Calculated properties

Q: What does r2SCAN meta-GGA give for a (20-1)-oriented surface of Sr5Ta2O10 in P21?
A: The surface formation energy is 1.0 J/m^2.

Q: What does r2SCAN meta-GGA give for the (105) surface of La3As2Se in Immm?
A: The surface formation energy is 0.8 J/m^2.

Q: What does r2SCAN meta-GGA give for the (001) surface of RbNbO(P2O7) in P21/c?
A: The surface formation energy is 0.3 J/m^2.

Q: What does r2SCAN+rVV10 give for a (101)-oriented surface of MgHgCd2S4 in I-42m?
A: The surface formation energy is 0.7 J/m^2.

Task: estimate the r2SCAN meta-GGA result for a (0001)-oriented surface of Fe2Co2Al in R-3m.
Answer: surface formation energy 2.7 J/m^2

Q: What does r2SCAN meta-GGA give for the (100) surface of rock-salt LaS in Fm-3m?
A: The surface formation energy is 0.6 J/m^2.

Q: What does r2SCAN meta-GGA give for a (10-12)-oriented surface of Ta2Fe3Ga in P63/mmc?
A: The surface formation energy is 2.8 J/m^2.

Task: estimate the r2SCAN+rVV10 result for a (001)-oriented surface of PuBi2 in Cmcm.
Answer: surface formation energy 0.8 J/m^2

Q: What does r2SCAN+rVV10 give for a (20-1)-oriented surface of Sc5GeTe5 in C2/m?
A: The surface formation energy is 0.7 J/m^2.

Task: estimate the r2SCAN meta-GGA result for a (001)-oriented surface of Bi5Fe2O12 in C2/m (remark: perhaps lowered by a distortion).
Answer: surface formation energy 0.3 J/m^2

Q: What does r2SCAN meta-GGA give for the (221) surface of LiPd6In8 in Pm-3m?
A: The surface formation energy is 0.9 J/m^2.

Task: estimate the r2SCAN+rVV10 result for the (010) surface of Rb2S5 in P212121.
Answer: surface formation energy 0.3 J/m^2

Task: estimate the r2SCAN meta-GGA result for the (100) surface of LiBiSi2O6 in C2/c.
Answer: surface formation energy 0.6 J/m^2

Task: estimate the r2SCAN+rVV10 result for a (011)-oriented surface of SbTe5 in P2/m (remark: perhaps lowered by a distortion).
Answer: surface formation energy 0.3 J/m^2

Task: estimate the r2SCAN+rVV10 result for a (001)-oriented surface of Zn3BeTe4 in I-42m.
Answer: surface formation energy 0.7 J/m^2

Task: estimate the r2SCAN+rVV10 result for the (103) surface of PrCu2Sn2 in I4/mmm.
Answer: surface formation energy 0.9 J/m^2

Task: estimate the r2SCAN meta-GGA result for the (210) surface of Ti3TlC in Pm-3m.
Answer: surface formation energy 2.3 J/m^2

Q: What does r2SCAN meta-GGA give for the (111) surface of MgTe2O5 in Pbcn?
A: The surface formation energy is 0.5 J/m^2.

Task: estimate the r2SCAN meta-GGA result for a (101)-oriented surface of Na2CdSnS4 in I-4 (remark: may be polar).
Answer: surface formation energy 0.4 J/m^2

Q: What does r2SCAN meta-GGA give for a (11-1)-oriented surface of La6Ga11TaO28 in C2?
A: The surface formation energy is 1.1 J/m^2.

Task: estimate the r2SCAN meta-GGA result for a (22-3)-oriented surface of NaLa5Mg4W4O24 in Cm.
Answer: surface formation energy 1.1 J/m^2

Task: estimate the r2SCAN+rVV10 result for the (11-20) surface of MgCdTeS in R3m.
Answer: surface formation energy 0.4 J/m^2

Task: estimate the r2SCAN meta-GGA result for a (01-13)-oriented surface of Ir2Cu in P-3m1.
Answer: surface formation energy 2.6 J/m^2

Q: What does r2SCAN meta-GGA give for a (11-1)-oriented surface of SrLa2WO7 in P21/c?
A: The surface formation energy is 1.0 J/m^2.